BiSb5Te6 (space group P3m1), -0.5% uniaxial strain along [11-20] by PET-OMAD-S+D3(BJ) (machine-learned potential) => energy relative to the unstrained cell 0.066 meV/atom, uniaxial stress, positive in tension -0.155 GPa
Sb2Se2Te, two-dimensional structure, +1.5% biaxial strain in its plane by MACE-MPA-0 (machine-learned potential) => energy relative to the unstrained cell 2.778 meV/atom, mean in-plane stress, positive in tension 0.953 N/m
SnGeSi4O12 (space group C2), -1% biaxial strain in the (001) plane by PBE => energy relative to the unstrained cell 1.128 meV/atom, mean in-plane stress, positive in tension -0.921 GPa
Sb2OS2, two-dimensional structure, +1.2% uniaxial strain in its plane, at right angles to a shortest lattice vector by PBEsol+D3 => energy relative to the unstrained cell 0.514 meV/atom, uniaxial stress, positive in tension 0.331 N/m
α-AlH3, -0.75% biaxial strain in the (10-10) plane by r²SCAN => energy relative to the unstrained cell 0.411 meV/atom, mean in-plane stress, positive in tension -0.970 GPa
CsGaTe2 (space group C2/c), -1% biaxial strain in the (010) plane by PET-MAD-S 1.6 (machine-learned potential) => energy relative to the unstrained cell 0.805 meV/atom, mean in-plane stress, positive in tension -0.325 GPa
B1 PbSe, -0.5% biaxial strain in the (111) plane by GFN1-xTB (tight binding) => energy relative to the unstrained cell 0.348 meV/atom, mean in-plane stress, positive in tension -0.445 GPa
Ge2SSe3 (space group C2), +1% biaxial strain in the (100) plane by SevenNet-0 (machine-learned potential) => energy relative to the unstrained cell 0.219 meV/atom, mean in-plane stress, positive in tension 0.123 GPa
Fe4Co5Ni (space group P4/mmm), -1.5% uniaxial strain along [100] by EAM (force field) => energy relative to the unstrained cell 0.392 meV/atom, uniaxial stress, positive in tension -0.774 GPa
TiSi2O6 (space group C2), -0.75% biaxial strain in the (001) plane by rigid-ion Morse (force field) => energy relative to the unstrained cell 0.331 meV/atom, mean in-plane stress, positive in tension -0.491 GPa
Ruddlesden-Popper Sr2SnO4 (space group I4/mmm), +1% biaxial strain in the (100) plane by PET-OMAD-S (machine-learned potential) => energy relative to the unstrained cell 2.445 meV/atom, mean in-plane stress, positive in tension 2.612 GPa
InGaPAs (space group R3m), +1.5% biaxial strain in the (0001) plane by PET-MAD-S 1.6 (machine-learned potential) => energy relative to the unstrained cell 4.362 meV/atom, mean in-plane stress, positive in tension 1.878 GPa
wurtzite ZnSe, +2% biaxial strain in the (0001) plane, other dimensions held by Stillinger-Weber (force field) => energy relative to the unstrained cell 8.415 meV/atom, mean in-plane stress, positive in tension 2.972 GPa
BiF3 (space group Pnma), -4.5% biaxial strain in the (001) plane by PBE => energy relative to the unstrained cell 23.82 meV/atom, mean in-plane stress, positive in tension -5.343 GPa
AlSc2N3 (space group Immm), +1% uniaxial strain along [001], other dimensions held by PET-MAD-S 1.6 (machine-learned potential) => energy relative to the unstrained cell 1.541 meV/atom, uniaxial stress, positive in tension 4.678 GPa
WPt6Al6 (space group Cm), -3% biaxial strain in the (001) plane, other dimensions held by PET-OMat-S (machine-learned potential) => energy relative to the unstrained cell 33.48 meV/atom, mean in-plane stress, positive in tension -11.76 GPa
Rb3NaMg4F12 (space group Im-3m), +0.75% biaxial strain in the (111) plane by PBE => energy relative to the unstrained cell 0.868 meV/atom, mean in-plane stress, positive in tension 1.029 GPa
Ta2NbN3 (space group P-62m), +3% uniaxial strain along [0001] by SevenNet-l3i5 (machine-learned potential) => energy relative to the unstrained cell 15.57 meV/atom, uniaxial stress, positive in tension 14.43 GPa
InAlPAs (space group R3m), +4.5% shear strain between [1-100] and [0001] by MACE-MPA-0 (machine-learned potential) => energy relative to the unstrained cell 3.720 meV/atom, shear stress 1.059 GPa
zinc-blende GaSb (space group F-43m), -1% biaxial strain in the (001) plane by RPBE+D3 => energy relative to the unstrained cell 1.477 meV/atom, mean in-plane stress, positive in tension -0.807 GPa
Pd2Ni2SiGe3 (space group Pm), +1% biaxial strain in the (001) plane by MACE-MPA-0 (machine-learned potential) => energy relative to the unstrained cell 1.546 meV/atom, mean in-plane stress, positive in tension 1.673 GPa
MgCdZn2Te4 (space group Pm), -2.25% biaxial strain in the (001) plane, other dimensions held by PET-OMAD-S+D3(BJ) (machine-learned potential) => energy relative to the unstrained cell 10.36 meV/atom, mean in-plane stress, positive in tension -2.618 GPa
ScGaN2 (space group P3m1), +3% biaxial strain in the (11-20) plane by PBE => energy relative to the unstrained cell 17.59 meV/atom, mean in-plane stress, positive in tension 7.230 GPa
SnSiO4 (space group Pmn21), +1.5% biaxial strain in the (100) plane, other dimensions held by rigid-ion Morse (force field) => energy relative to the unstrained cell 8.229 meV/atom, mean in-plane stress, positive in tension 8.347 GPa